Computed values

BaSrMgS3 in Pnma, No. 62 by r²SCAN+rVV10 => b-axis electron effective mass 0.35 m_e, electron effective mass along a 0.61 m_e, me* along c 0.77 m_e
Ra3SrBi2O9 in P-3m1 by r²SCAN => electron eff. mass (ab plane) 0.23 m_e, me* along c 0.29 m_e
HgMn(SCN)4 in I-4, No. 82 by r²SCAN => electron eff. mass (ab plane) 2.5 m_e, me* along c 5.0 m_e
ordered Hg0.5Cd0.5I2 in P-4m2, No. 115 by r²SCAN+rVV10 => electron eff. mass (ab plane) 0.27 m_e, me* along c 0.34 m_e
Ba2ZrTiS6 in R-3m, No. 166 by r²SCAN => electron eff. mass (ab plane) 0.33 m_e, me* along c 0.26 m_e
Rb2Mg2SeS2 in C2/m by r²SCAN+rVV10 => electron effective mass along a 0.29 m_e, effective electron mass along c* 0.35 m_e, b-axis electron effective mass 0.36 m_e
CsKSn2O3 in R-3m, No. 166 by r²SCAN+rVV10 => electron eff. mass (ab plane) 0.38 m_e, me* along c 0.61 m_e
CsLiZn2Cl6 in C2/c, No. 15 by r²SCAN+rVV10 => electron effective mass at 23° from [10−1] 0.48 m_e, electron effective mass at 16° from [101] 0.53 m_e, b-axis electron effective mass 0.59 m_e
MgAl2SnO6 in R3, No. 146 by r²SCAN => electron eff. mass (ab plane) 0.40 m_e, me* along c 0.44 m_e
C18H12 in P2_1/c, No. 14 by r²SCAN+rVV10 => b-axis electron effective mass 1.6 m_e, electron effective mass along a 5.1 m_e
C4H3CuI2N2 in P2_1/c, No. 14 by r²SCAN+rVV10 => electron mass 4° off the c-axis 1.6 m_e, b-axis electron effective mass 6.3 m_e, conduction-band effective mass 4° off the bc-plane normal 9.6 m_e
Cs3NbOS3 in R3m, No. 160 by r²SCAN+rVV10 => electron eff. mass (ab plane) 1.4 m_e, me* along c 4.4 m_e
Rb3La2HoTe6 in C2/m, No. 12 by r²SCAN+rVV10 => b-axis electron effective mass 0.52 m_e, me* (2° from [100]) 0.53 m_e, electron effective mass me* at 2° from the (001) normal 0.71 m_e
Na2NpS3 in C2/m, No. 12 by r²SCAN => electron effective mass along a 4.6 m_e
RbNpI4 in P-1, No. 2 by r²SCAN+rVV10 => electron effective mass along a 5.9 m_e
2H-BaCoO3 in P63/mmc by r²SCAN+U => me* along c 6.9 m_e
Li2Cu2TeO6 in C2/m, No. 12 by r²SCAN => b-axis electron effective mass 10 m_e, me* (2° from [100]) 21 m_e
Cs2Ag2PuSe4 in C2/m, No. 12 by r²SCAN+rVV10 => b-axis electron effective mass 2.9 m_e, electron effective mass along a 8.9 m_e
AgCu(BF4)2 in P-3m1, No. 164 by r²SCAN => electron eff. mass (ab plane) 0.69 m_e, me* along c 0.71 m_e
AuNpCl6 in P-1, No. 2 by r²SCAN+rVV10 => me* (15° from [100]) 26 m_e
NaBrCl3 in P1, No. 1 by r²SCAN+rVV10 => me* along [110] 0.75 m_e, electron effective mass at 6° from [101] 38 m_e
Li2Fe2Mo3O12 in Pbcn, No. 60 by r²SCAN+U => b-axis electron effective mass 7.2 m_e, me* along c 14 m_e, electron effective mass along a 17 m_e
Tl2AlPu3O12 in C2/m, No. 12 by r²SCAN => electron effective mass at 24° from [101] 3.9 m_e, b-axis electron effective mass 5.5 m_e, electron effective mass at 7° from [10−1] 8.8 m_e
C12H10BrCuN6 in P-1, No. 2 by r²SCAN+rVV10 => electron effective mass at 14° from [011] 1.1 m_e, electron effective mass at 7° from [11−1] 3.9 m_e, electron effective mass at 24° from [101] 6.1 m_e
C11H14BrNO3 in P2_1, No. 4 by r²SCAN+rVV10 => b-axis electron effective mass 5.4 m_e
Li4Mn3O7 in P-1, No. 2 by r²SCAN+U => electron effective mass at 14° from [110] 1.1 m_e, electron effective mass at 8° from [1−1−1] 2.9 m_e, electron effective mass at 22° from [101] 6.6 m_e
Ni2O(SO4) in I41/amd by r²SCAN+U => electron eff. mass (ab plane) 4.1 m_e
CaSbS2I in C2/m, No. 12 by r²SCAN+rVV10 => b-axis electron effective mass 0.19 m_e, electron effective mass me* at 20° from the (001) normal 1.1 m_e, electron effective mass at 15° from [10−1] 4.5 m_e
Na3TaSe3S in R3m, No. 160 by r²SCAN+rVV10 => electron eff. mass (ab plane) 2.8 m_e, me* along c 2.7 m_e
PrUO4 in R-3m, No. 166 by r²SCAN+U => electron eff. mass (ab plane) 11 m_e
Ca2MnTe3 in Cmcm, No. 63 by r²SCAN+rVV10 => electron effective mass along a 0.38 m_e, b-axis electron effective mass 0.79 m_e, me* along c 0.83 m_e
Zn3Si4O10(OH)2 in P-1, No. 2 by r²SCAN+rVV10 => me* (9° from [100]) 0.42 m_e, electron effective mass m* along a direction tilted 12° from the reciprocal axis b* 0.43 m_e, effective electron mass along c* 0.53 m_e